First-principles data

We ran PBEsol on Cs2HgGeSe4 (space group I-4) and found that its average electron effective mass is 0.31 m_e.
When Mg3Zr2TiN6 (space group C2/m) is calculated with PBEsol, the volume is 11 Å³ per atom.
We ran PET-OMAD-S (machine-learned potential) on BeZn2STe2 (space group P63mc) (biaxially strained by +1.5% in the (11-20) plane) and found that its lowest zone-center optical phonon frequency (negative if imaginary) is 29.55 1/cm.
We ran r²SCAN+rVV10 on 1T-silicon ditelluride (biaxially strained by -1.2% in the (0001) plane) (remark: doubtful) and found that its DOS within ~0.2 eV of EF is 0.393 states/eV per atom and its average band velocity magnitude at EF is 5.664 10⁵ m/s.
We ran WC on CaPbS2 (space group C2/m) and found that its calculated band gap Eg is 1.8 eV.
We ran HSE06 on Co3ZnAl2 (space group P4/mmm) and found that its c33 is 321.4 GPa, its c44 is 155.1 GPa, its isotropic Poisson ratio (VRH) is 0.217, its aggregate compressional wave velocity VP is 7.103 km/s, its isotropic aggregate VS is 4.268 km/s and its Debye characteristic temperature from elastic data is 627.5 K.
We ran HSE06+D3(BJ) on Al4BiSb3 (space group I4mm) and found that its volume is 25 Å³ per atom.
When CrB-type YCo (space group Cmcm) is calculated with MACE-MPA-0 (machine-learned potential) (remark: without LO-TO splitting), the highest phonon wavenumber at q = 0 (without LO–TO splitting) is 238 1/cm.
When Cs3K2AgSb2 (space group R-3m) (biaxially strained by -3% in the (0001) plane) is calculated with PBEsol (remark: without LO-TO splitting), the highest phonon wavenumber at q = 0 (without LO–TO splitting) is 180 1/cm.
We ran r²SCAN+D3(BJ) on Bi2SbAsSe2Te4 (space group Pm) and found that its calculated band gap Eg is 0.5 eV.
We ran PET-MAD-S 1.6 (machine-learned potential) on NaGaSe2 (space group I-42d) and found that its ΔHf is -1.0 eV per atom.
We ran PET-MAD-S 1.6 (machine-learned potential) on germanium(IV) selenide (GeSe2) (space group P41212) and found that its lowest zone-center optical phonon frequency (negative if imaginary) is 27.96 1/cm.
When Fe5In (space group P-3m1) is calculated with PET-OMat-S (machine-learned potential) (remark: without LO-TO splitting), the highest phonon wavenumber at q = 0 (without LO–TO splitting) is 280 1/cm.
We ran LDA on Ru3Sn2Si (space group Cmmm) and found that its DOS within ~0.2 eV of EF is 0.338 states/eV per atom.
We ran PBEsol on TaPtSi (space group P63mc) and found that its volume is 15 Å³ per atom.
We ran LC-ωPBE on Cd3ZnS3Te (space group R3m) and found that its calculated band gap Eg is 6.5 eV.
We ran PET-OMAD-S (machine-learned potential) on Ti6Al2As (space group P-62m) and found that its volume is 16 Å³ per atom.
When SrRuSi3 (space group I4mm) (on the lattice of SrRuGe3) is calculated with AM05, the DOS within ~0.2 eV of EF is 0.568 states/eV per atom.
In the lab, unstrained CuInSe2 (chalcopyrite, I-42d) shows a band gap of 1.05 eV (direct). We ran PBEsol on chalcopyrite copper indium selenide (space group I-42d) (-1.6% uniaxial deformation along [110]) and found that its calculated band gap Eg is 0.0 eV.
We ran mBEEF on PbFCl-type LaSeF (space group P4/nmm) and found that its direction-averaged hole mass mh (harmonic mean) is 0.543 m_e.
We ran PET-OMAD-S (machine-learned potential) on HfZr3Zn2In2 (space group I4mm) and found that its ΔHf is -0.3 eV per atom.
We ran LDA on CaPdSn (space group P4/nmm) and found that its DOS within ~0.2 eV of EF is 0.622 states/eV per atom.
When MoO2I2 (space group C2/c) (at 2 GPa) is calculated with r²SCAN+rVV10, the maximum first-shell O–neighbour separation r_max is 1.872 Å and the dilatation ΔV/V is -5.077 %.
We ran r2SCAN on MgCaO2 (space group R-3m) (biaxially strained by -1.6% in the (0001) plane) and found that its lowest zone-center optical phonon frequency (negative if imaginary) is 220.2 1/cm, its relative permittivity εr (electronic contribution, averaged over directions) is 3.384, its orientationally averaged refractive index in the long-wavelength limit is 1.840 and its linear birefringence (e-ray index minus o-ray index) is 0.011.